Computed values

Formula, Space group, Functional, Result
Ni4CuSe5, "R3m, no. 160", r2SCAN+rVV10, ρ 7.14 g/cm^3; formation energy ΔE_cp relative to the most competing phases 39 meV per atom; crystal binding energy relative to isolated atoms 4.03 eV per atom; D(E_F) 0.49 per eV per atom
Au2CoFe, "P4/nmm, no. 129", r2SCAN, ρ 14.56 g/cm^3; formation energy ΔE_cp relative to the most competing phases 21 meV per atom; crystal binding energy relative to isolated atoms 4.15 eV per atom; D(E_F) 0.31 per eV per atom
Au2O2F6, "C2, no. 5", r2SCAN+rVV10, ρ 5.87 g/cm^3; formation energy ΔE_cp relative to the most competing phases 19 meV per atom; crystal binding energy relative to isolated atoms 2.78 eV per atom
FeWO3F3, R3, r2SCAN, ρ 5.36 g/cm^3; formation energy ΔE_cp relative to the most competing phases 14 meV per atom; crystal binding energy relative to isolated atoms 5.43 eV per atom
Co16Mn7HfSi8, "Fm-3m, no. 225", r2SCAN, ρ 8.05 g/cm^3; formation energy ΔE_cp relative to the most competing phases 20 meV per atom; crystal binding energy relative to isolated atoms 4.93 eV per atom; D(E_F) 0.21 per eV per atom
PdTiMoO6, C2/c, r2SCAN, ρ 4.94 g/cm^3; crystal binding energy relative to isolated atoms 5.52 eV per atom
AlFe10B3, "Fm-3m, no. 225", r2SCAN, ρ 6.82 g/cm^3; formation energy ΔE_cp relative to the most competing phases 90 meV per atom; crystal binding energy relative to isolated atoms 5.04 eV per atom; D(E_F) 0.44 per eV per atom
Sc3O4, Pnma, r2SCAN, ρ 4.26 g/cm^3; formation energy ΔE_cp relative to the most competing phases 59 meV per atom; crystal binding energy relative to isolated atoms 6.96 eV per atom; D(E_F) 0.35 per eV per atom
SnMn2SiO6, "P2_1/c, no. 14", r2SCAN+U+rVV10, ρ 4.89 g/cm^3; formation energy ΔE_cp relative to the most competing phases 50 meV per atom
GaSb3O6, "P-1, no. 2", r2SCAN+rVV10, ρ 5.51 g/cm^3; formation energy ΔE_cp relative to the most competing phases 18 meV per atom; crystal binding energy relative to isolated atoms 4.46 eV per atom
AlCdSrF7, "Pnma, no. 62", r2SCAN, ρ 4.45 g/cm^3; formation energy ΔE_cp relative to the most competing phases 15 meV per atom; crystal binding energy relative to isolated atoms 4.83 eV per atom
GaCl2F, Immm, r2SCAN+rVV10, ρ 3.50 g/cm^3; formation energy ΔE_cp relative to the most competing phases 17 meV per atom; crystal binding energy relative to isolated atoms 3.51 eV per atom